Q: What does r2SCAN with a full core hole give for an O atom (of a hydroxyl; neighbours Ga at 1.89 Å (which has 4 O), Ga at 2.00 Å (5 O); H at 0.967 Å; 0.97 Å from the defect) at interstitial H (charge +1; as a hydroxyl; nearest metals Ga at 2.5 Å, Ga at 2.5 Å, Ga at 2.7 Å, Ga at 2.8 Å and Ga at 3.1 Å) in amorphous oxide of In and Ga in the atomic ratio 1:5 (remark: such values missed their lab check; a learned potential made the glass)?
A: The O K-edge onset energy relative to that of the same atom in the defect-free cell is 1.29 eV and the O K-edge NEXAFS centroid shift referenced to the same atom without the defect is 0.70 eV.

Q: What does r2SCAN with half a core hole give for an O atom (neighbours Ga at 1.86 Å (which has 4 O), In at 2.23 Å (5 O), In at 2.26 Å (6 O), In at 2.59 Å (6 O); 2.4 Å from the defect) at an O vacancy (charge +2; the missing O was bonded to 3 In and 1 Ga; nearest metals In at 1.9 Å, In at 2.2 Å, Ga at 2.4 Å, In at 2.6 Å and In at 3.3 Å) in amorphous In-Ga oxide (In:Ga = 3:1) (remark: such values missed their lab check; a learned potential made the glass)?
A: The O K-edge onset energy relative to that of the same atom in the defect-free cell is -0.53 eV and the O K-edge NEXAFS centroid shift referenced to the same atom without the defect is -0.81 eV.

Q: What does LAK with a full core hole on r2SCAN geometries give for an O atom (of a hydroxyl; neighbours Ga at 1.95 Å (which has 5 O), Zn at 2.10 Å (4 O), Zn at 2.10 Å (5 O); H at 1.000 Å; 1.0 Å from the defect) at interstitial H (charge +1; as a hydroxyl; nearest metals Ga at 2.4 Å, Zn at 2.5 Å, Zn at 2.5 Å, Ga at 2.7 Å and Ga at 2.8 Å) in amorphous oxide of Ga and Zn in the atomic ratio 2:1 (remark: such values missed their lab check; a learned potential made the glass)?
A: The O K-edge onset energy relative to that of the same atom in the defect-free cell is 2.21 eV and the O K-edge NEXAFS centroid shift referenced to the same atom without the defect is 0.89 eV.

Q: What does LAK with a full core hole on r2SCAN geometries give for an O atom (of a hydroxyl; neighbours Zn at 2.08 Å (which has 5 O), In at 2.16 Å (6 O); H at 0.976 Å; 0.98 Å from the defect) at interstitial H (charge +1; as a hydroxyl; nearest metals In at 2.4 Å, In at 2.4 Å, Ga at 2.4 Å, Zn at 2.6 Å and Zn at 3.2 Å) in amorphous oxide with a metal composition of In:Ga:Zn = 3:1:2 (remark: such values missed their lab check; a learned potential made the glass)?
A: The O K-edge onset energy relative to that of the same atom in the defect-free cell is 2.22 eV and the O K-edge NEXAFS centroid shift referenced to the same atom without the defect is 0.69 eV.

Q: What does LAK with a full core hole on r2SCAN geometries give for an O atom (neighbours Ga at 1.82 Å (which has 4 O), Ga at 1.90 Å (3 O), Zn at 1.96 Å (4 O); 3.5 Å from the defect) at an O vacancy (charge 0; the missing O was bonded to 3 Ga; nearest metals Ga at 1.5 Å, Ga at 1.9 Å, Ga at 2.1 Å, Zn at 3.2 Å and Zn at 3.6 Å) in amorphous oxide of Ga and Zn in the atomic ratio 1:1 (remark: such values missed their lab check; a learned potential made the glass; includes a lasting rearrangement of the glass)?
A: The O K-edge onset energy relative to that of the same atom in the defect-free cell is -0.41 eV and the O K-edge NEXAFS centroid shift referenced to the same atom without the defect is 0.00 eV.

Task: estimate the r2SCAN with half a core hole result for an O atom (neighbours Ga at 1.85 Å (which has 5 O), Ga at 1.87 Å (4 O), Ga at 2.02 Å (5 O); 1.45 Å from the defect) at an O vacancy (charge +2; the missing O was bonded to 3 Ga; nearest metals Ga at 1.8 Å, Ga at 2.0 Å, Ga at 2.4 Å, Ga at 3.2 Å and Ga at 3.2 Å) in amorphous oxide of Ga and Zn in the atomic ratio 5:1 (remark: such values missed their lab check; a learned potential made the glass).
Answer: O K-edge onset energy relative to that of the same atom in the defect-free cell -0.09 eV and O K-edge NEXAFS centroid shift referenced to the same atom without the defect 0.07 eV

Q: What does LAK with a full core hole on r2SCAN geometries give for an O atom (of a hydroxyl; neighbours In at 2.13 Å (which has 6 O), In at 2.29 Å (6 O), In at 2.31 Å (5 O); H at 0.989 Å; 0.99 Å from the defect) at interstitial H (charge +1; as a hydroxyl; nearest metals In at 2.3 Å, In at 2.6 Å, In at 2.7 Å, In at 2.7 Å and Ga at 3.0 Å) in amorphous In-Ga oxide (In:Ga = 2:1) (remark: such values missed their lab check; a learned potential made the glass)?
A: The O K-edge onset energy relative to that of the same atom in the defect-free cell is 1.63 eV and the O K-edge NEXAFS centroid shift referenced to the same atom without the defect is 0.83 eV.

Q: What does r2SCAN with half a core hole give for an O atom (neighbours In at 2.06 Å (which has 4 O), In at 2.10 Å (5 O), In at 2.21 Å (6 O); 2.65 Å from the defect) at an O vacancy (charge +2; the missing O was bonded to 3 In; nearest metals In at 2.1 Å, In at 2.2 Å, In at 2.5 Å, In at 3.4 Å and In at 3.8 Å) in amorphous In2O3 (remark: such values missed their lab check; a learned potential made the glass)?
A: The O K-edge onset energy relative to that of the same atom in the defect-free cell is -0.67 eV and the O K-edge NEXAFS centroid shift referenced to the same atom without the defect is -0.01 eV.

Q: What does r2SCAN with half a core hole give for an O atom (neighbours In at 2.04 Å (which has 4 O), In at 2.12 Å (5 O), In at 2.15 Å (5 O); 2.58 Å from the defect) at an O vacancy (charge +2; the missing O was bonded to 3 In; nearest metals In at 2.4 Å, In at 2.5 Å, In at 3.0 Å, Zn at 3.1 Å and In at 3.2 Å) in amorphous In-Ga-Zn oxide (In:Ga:Zn = 3:1:1) (remark: such values missed their lab check; a learned potential made the glass)?
A: The O K-edge onset energy relative to that of the same atom in the defect-free cell is 0.20 eV and the O K-edge NEXAFS centroid shift referenced to the same atom without the defect is -0.08 eV.

Task: estimate the r2SCAN with a full core hole result for an O atom (neighbours Ga at 1.88 Å (which has 4 O), Zn at 1.97 Å (4 O), Zn at 2.01 Å (3 O), Zn at 2.03 Å (4 O); 3.19 Å from the defect) at an O vacancy (charge +2; the missing O was bonded to 2 Ga and 1 Zn; nearest metals Zn at 2.3 Å, Ga at 2.9 Å, Ga at 2.9 Å, Zn at 3.0 Å and Zn at 3.2 Å) in amorphous oxide of Ga and Zn in the atomic ratio 1:5 (remark: such values missed their lab check; a learned potential made the glass; includes a lasting rearrangement of the glass).
Answer: O K-edge onset energy relative to that of the same atom in the defect-free cell 0.43 eV and O K-edge NEXAFS centroid shift referenced to the same atom without the defect 0.33 eV

Task: estimate the r2SCAN with half a core hole result for an O atom (neighbours Ga at 1.88 Å (which has 4 O), Ga at 2.03 Å (5 O), In at 2.12 Å (5 O); 2.09 Å from the defect) at an O vacancy (charge +2; the missing O was bonded to 1 In, 1 Ga and 2 Zn; nearest metals Ga at 1.9 Å, In at 2.1 Å, Zn at 2.5 Å, Zn at 2.5 Å and In at 3.7 Å) in amorphous InGaZnO4 (cooled at 3 K/ps) (remark: such values missed their lab check; a learned potential made the glass).
Answer: O K-edge onset energy relative to that of the same atom in the defect-free cell -0.39 eV and O K-edge NEXAFS centroid shift referenced to the same atom without the defect -0.09 eV

Task: estimate the LAK with a full core hole on r2SCAN geometries result for an O atom (neighbours Ga at 1.88 Å (which has 4 O), In at 2.08 Å (4 O), In at 2.13 Å (4 O); 2.35 Å from the defect) at an O vacancy (charge 0; the missing O was bonded to 3 In and 1 Ga; nearest metals In at 1.6 Å, In at 2.0 Å, Ga at 2.4 Å, In at 2.4 Å and In at 3.7 Å) in amorphous oxide of In and Ga in the atomic ratio 1:1 (remark: such values missed their lab check; a learned potential made the glass).
Answer: O K-edge onset energy relative to that of the same atom in the defect-free cell -0.17 eV and O K-edge NEXAFS centroid shift referenced to the same atom without the defect -0.24 eV

Task: estimate the LAK with a full core hole on r2SCAN geometries result for an O atom (neighbours In at 2.04 Å (which has 6 O), In at 2.07 Å (5 O), In at 2.12 Å (6 O); 2.58 Å from the defect) at an O vacancy (charge 0; the missing O was bonded to 3 In and 1 Ga; nearest metals Ga at 1.6 Å, In at 2.0 Å, In at 2.6 Å, In at 2.6 Å and In at 3.6 Å) in amorphous oxide with a metal composition of In:Ga:Zn = 3:2:1 (remark: such values missed their lab check; a learned potential made the glass).
Answer: O K-edge onset energy relative to that of the same atom in the defect-free cell -0.22 eV and O K-edge NEXAFS centroid shift referenced to the same atom without the defect -0.10 eV

Task: estimate the LAK with a full core hole on r2SCAN geometries result for an O atom (of a hydroxyl; neighbours Ga at 1.98 Å (which has 5 O), In at 2.32 Å (5 O), In at 2.34 Å (5 O); H at 0.986 Å; 0.99 Å from the defect) at interstitial H (charge +1; as a hydroxyl; nearest metals Ga at 2.4 Å, In at 2.7 Å, In at 2.8 Å, Ga at 2.9 Å and Zn at 3.0 Å) in amorphous oxide with a metal composition of In:Ga:Zn = 2:1:1 (remark: such values missed their lab check; a learned potential made the glass).
Answer: O K-edge onset energy relative to that of the same atom in the defect-free cell 1.79 eV and O K-edge NEXAFS centroid shift referenced to the same atom without the defect 0.83 eV

Task: estimate the LAK with a full core hole on r2SCAN geometries result for an O atom (neighbours In at 2.02 Å (which has 5 O), In at 2.05 Å (5 O), Zn at 2.09 Å (5 O), Zn at 2.33 Å (5 O); 2.54 Å from the defect) at an O vacancy (charge +2; the missing O was bonded to 3 In and 1 Zn; nearest metals Zn at 1.8 Å, In at 2.5 Å, In at 2.7 Å, In at 2.7 Å and Zn at 3.0 Å) in amorphous In-Zn oxide (In:Zn = 1:1) (remark: such values missed their lab check; a learned potential made the glass; includes a lasting rearrangement of the glass).
Answer: O K-edge onset energy relative to that of the same atom in the defect-free cell -0.36 eV and O K-edge NEXAFS centroid shift referenced to the same atom without the defect 0.26 eV

Task: estimate the r2SCAN with a full core hole result for an O atom (neighbours Zn at 1.99 Å (which has 4 O), In at 2.11 Å (6 O), In at 2.12 Å (5 O); 3.23 Å from the defect) at an O vacancy (charge 0; the missing O was bonded to 3 In and 1 Zn; nearest metals In at 2.0 Å, In at 2.2 Å, In at 2.5 Å, Zn at 3.3 Å and In at 3.5 Å) in amorphous oxide of In and Zn in the atomic ratio 5:1 (remark: such values missed their lab check; a learned potential made the glass; it may ionize in a larger cell).
Answer: O K-edge onset energy relative to that of the same atom in the defect-free cell -0.35 eV and O K-edge NEXAFS centroid shift referenced to the same atom without the defect 0.29 eV

Q: What does r2SCAN with a full core hole give for an O atom (neighbours Ga at 1.89 Å (which has 4 O), Ga at 1.98 Å (4 O), Ga at 1.98 Å (4 O), In at 2.57 Å (5 O); 2.51 Å from the defect) at an O vacancy (charge +2; the missing O was bonded to 2 In and 1 Ga; nearest metals Ga at 2.2 Å, In at 2.5 Å, In at 2.6 Å, Ga at 3.1 Å and In at 3.4 Å) in amorphous In-Ga-Zn oxide (In:Ga:Zn = 1:4:1) (remark: such values missed their lab check; a learned potential made the glass)?
A: The O K-edge onset energy relative to that of the same atom in the defect-free cell is -0.34 eV and the O K-edge NEXAFS centroid shift referenced to the same atom without the defect is -0.31 eV.